Compound & Symmetry & Theory & Result \\
\hline
Cs3SrMn2F9 & P-3m1, trigonal & r²SCAN+U & formation energy -3.2 eV/atom \\
NbVW & Cmme & DFT-r2SCAN & permittivity at 633 nm (ε1) -4.9; permittivity at 633 nm (ε2) 27 \\
LiCdN & R3m, rhombohedral & DFT-r2SCAN & volume 15 Å³/atom \\
MnFe3Ni6 & P21/m, monoclinic & DFT-r2SCAN & plasma frequency 5.42 eV; rms Fermi velocity 4.94 ×10⁵ m/s; resistivity times mean free path 11.5 ×10⁻¹⁶ Ω m²; lowest plasma frequency 5.21 eV; highest plasma frequency 5.74 eV; resistivity times mean free path along best axis 8.33 ×10⁻¹⁶ Ω m² \\